DFT results

Calculations on a surface Al atom (bonded to H and 3 O; 0.6 Å above the adsorbate-free surface's top heavy atom; one of 2 alike) beside reacted SiH2 (split into Si (on O) and 2 × H (on Al)) on bare α-Al2O3(0001) (coverage 0.73 per nm²) with PBEsol ΔSCF on r²SCAN+rVV10 geometries (remark: its lab check passed, but had no case like this; its calibration, in a metal, may not carry over; other products may be lower) yield an Al 2p3/2 BE (vs. E_vac of the adsorbate-free surface, one-point calibration to experiment) of 77.73 eV.
Calculations on a surface Al atom (bonded to 6 Ru and 2 Al, and to F of the adsorbate; 0.1 Å above the adsorbate-free surface's top heavy atom; one of 2 alike) beside intact adsorbed WF6 on clean RuAl(110) surface (coverage 1.00 per nm²) with r²SCAN ΔSCF on r²SCAN+rVV10 geometries (remark: its lab check passed, but had no case like this; partly dissociated, with a bond stretched by over 18%; its calibration, in a metal, may not carry over; at best metastable, as a reacted form is lower) yield a BE(Al 2p3/2) relative to the Fermi edge with single-line experimental calibration of 72.42 eV.
With HSE06 ΔSCF on r²SCAN+rVV10 geometries, we obtain for a surface Al atom (bonded to 3 N, and to C of the adsorbate; 0.1 Å above the adsorbate-free surface's top heavy atom) beside intact adsorbed GaMe3 on clean AlN(101̄0) surface (coverage 1.08 per nm²) (remark: its lab check passed, but had no case like this; partly dissociated, with a bond stretched by over 18%; its calibration, in a metal, may not carry over; at best metastable, as a reacted form is lower) an Al 2p3/2 BE (vs. E_vac of the adsorbate-free surface, one-point calibration to experiment) of 77.45 eV.
Calculations on an Al atom (in C2H6Al; bonded to 2 C, and to 2 F of the surface) of reacted AlMe3 (split into C2H6AlF (with F from the slab, on F) and CH3 (on Si)) on fluorine-passivated Si(100)-2×1 surface with a single F on every dimer atom (coverage 0.85 per nm²) with PBEsol ΔSCF on r²SCAN+rVV10 geometries (remark: its lab check passed, but had no case like this; its calibration, in a metal, may not carry over; other products may be lower) yield an Al 2p3/2 BE (vs. E_vac of the adsorbate-free surface, one-point calibration to experiment) of 79.52 eV.